DFT results

compound & symmetry & case & method & result \\
\hline
PdBrCl & P-1 & - & r2SCAN & volume 27 Å³/atom \\
Tl2SeBr4 & I4/mmm & - & r²SCAN+rVV10 & volume 34 Å³/atom \\
MnOF2·2H2O & C2/m & - & r²SCAN+rVV10 & largest atomic moment 2.14 μB; magnetisation 0.00 T; lead of parallel spins over the best other order -236 meV per magnetic atom \\
RbNbO3 & P4mm & - & r²SCANh & magnetic moment 0.0 μB/atom \\
Rb2Co2O5 & Fdd2 & - & r²SCAN+U & density 3.82 g/cm³ \\
Rb2Ni3Se4 & Fddd & gap: G0W0, wavelength: 589, thickness: 500 & r²SCAN+rVV10 & calculated Kane energy of the transition across the least direct gap 0.00 eV \\
Ca2Cu3O5 & Cmmm & double counting: fixed, kelvin: 600 & PBEsol+DMFT at 600 K with a fixed double counting, paramagnetic & mass enhancement by DMFT 3.5; electronic heat capacity coefficient γ by DMFT, per formula unit 29.3 mJ/(mol K²); paramagnet's largest lasting local moment along one axis by DMFT 0.5 μB; largest instantaneous local moment along one axis by DMFT 0.85 μB \\
chalcopyrite NaPN2 & I-42d & - & r2SCAN & magnetic moment 0.0 μB/atom \\
Zr2TiAl3Si4 & Cmmm & - & PBE & density 4.32 g/cm³; energy above competing phases -1 meV/atom; cohesive energy 5.19 eV/atom; states at Fermi level 0.23 per eV per atom \\
SrLaTiO4 & I4mm & - & r2SCAN & largest atomic moment 0.53 μB; magnetisation 0.00 T; size of the spin polarisation at Fermi level 0.0 %; lead of parallel spins over the best other order -7 meV per magnetic atom \\
TcAlB & Cmcm & - & r2SCAN & magnetic moment 0.0 μB/atom \\
BaMgZnN2 & P-3m1 & - & HSE06 & calculated least direct gap 2.06 eV \\